vdW-DF3-opt2 predicts that a GaN6Sc5(0 1 0) slab (No. 12) (14.1 Å thick film) has an electron affinity χ of 3.25 eV. HISS predicts that a sheet of WTe2 (P-6m2) (3 layers) (remark: doubtful) has an electron affinity χ of 3.61 eV. DFT (PBEsol) gives an AgBaBiTe3(0 1 0) slab (No. 11) (4.5 Å thick film) an electron affinity χ of 3.55 eV. hybrid DFT (HSE06) predicts that an O5PbTi2(1 0 0) slab (No. 59) (9.3 Å thick film) has an electron affinity χ of 2.12 eV. r2SCAN+rVV10 predicts that a nanosheet of Ge2O3 (No. 148) (2L) has an electron affinity χ of 2.45 eV. hybrid DFT (HSE06) gives the (010) surface of Ba2SiO2S2 (P21/m) (9.1 Å film) an electron affinity χ of 1.83 eV. HSEsol gives a nanosheet of Pt2Se5TeZr (No. 8) (number of layers: 1) (remark: doubtful) an electron affinity χ of 4.36 eV. DFT (PBEsol) predicts that the (001) surface of LiAlSi2O6 (C2/c) (9.8 Å film) has an electron affinity χ of 3.16 eV. hybrid DFT (HSE06) gives a Cd5Te6Zn(10-10) slab (No. 157) (6.8 Å thick film) an electron affinity χ of 3.34 eV. DFT (r2SCAN) gives the (100) surface of Ca2CdAsSb (Cmc21) (6.6 Å film) an electron affinity χ of 3.61 eV. SG4 predicts that the (100) surface of Cu2CdGeS4 (I-42m) (8.2 Å film) has an electron affinity χ of 4.94 eV. MS-B86bl predicts that a (001)-oriented slab of Br2Pb3S2 (slab thickness of about 8 Å, surface indexed in the ordered cell) has an electron affinity χ of 3.43 eV. DFT (PBEsol) predicts that a CF2N2Sr2(10-11) slab (No. 164) (9.6 Å thick film) has an electron affinity χ of 1.26 eV. DFT (PBEsol) predicts that an AuKTe2(1 0 0) slab (No. 127) (16.1 Å thick film) has an electron affinity χ of 4.20 eV. DFT (r2SCAN) predicts that the (001) surface of AgSbS2 (P2/c) (10.8 Å film) has an electron affinity χ of 3.98 eV. HISS predicts that an ordered In0.75Ga0.25P0.25Sb0.75(11-20) slab (No. 160) (11.1 Å thick film) has an electron affinity χ of 3.85 eV. DFT (r2SCAN) gives an AgRbS3(0 0 1) slab (No. 15) (14.0 Å thick film) an electron affinity χ of 3.09 eV. TASK gives an ordered In0.4Al0.6P0.8Sb0.2(11-20) slab (No. 160) (8.2 Å thick film) an electron affinity χ of 3.60 eV. DFT (PBEsol) predicts that a Ga2Ge2O7(0 1 0) slab (No. 12) (8.5 Å thick film) has an electron affinity χ of 5.16 eV. r2SCAN+D3(BJ) predicts that the (11-20) surface of CaGeSeO6 (P312) (9.8 Å film) has an electron affinity χ of 4.78 eV. DFT (r2SCAN) predicts that the (001) surface of LaVO4 (I41/a) (14.8 Å film) has an electron affinity χ of 3.71 eV. hybrid DFT (HSE06) predicts that a CuScSe2(11-20) slab (No. 156) (15.5 Å thick film) has an electron affinity χ of 3.59 eV. optB86b-vdW predicts that an Al2As3In(0 1 0) slab (No. 9) (18.5 Å thick film) has an electron affinity χ of 4.21 eV. r2SCAN+rVV10 predicts that the (100) surface of AgZnPO4 (I-4) (12.8 Å film) has an electron affinity χ of 4.76 eV. HSE06+D3(BJ) gives a nanosheet of AsClSe (No. 156) (2L) (remark: doubtful) an electron affinity χ of 3.86 eV. AM05 gives a BiCl6CsMn(11-20) slab (No. 149) (6.8 Å thick film) an electron affinity χ of 3.59 eV. DFT (r2SCAN) gives a nanosheet of S5SeSn3 (remark: doubtful) an electron affinity χ of 5.11 eV. r2SCAN+rVV10 predicts that a nanosheet of HfSeTe (No. 164) (5L) has an electron affinity χ of 4.84 eV. TASK gives a HfPo(10-10) slab (No. 194) (12.8 Å thick film) an electron affinity χ of 3.05 eV. HISS predicts that Al substituting for Ga (site 3 of 3) in a sheet of InGa3Se4 (1 in 12) has an electron affinity χ of 3.67 eV. DFT (r2SCAN) predicts that a Br2Cs(1 1 0) slab (No. 139) (10.3 Å thick film) has an electron affinity χ of 3.60 eV. In experiments on Rb2Te (phase not stated), the electron affinity is 0.5 eV. r2SCAN+D3(BJ)-ATM predicts that an α-Rb2Te(0 1 0) slab (No. 62) (8.2 Å thick film) has an electron affinity χ of 1.69 eV.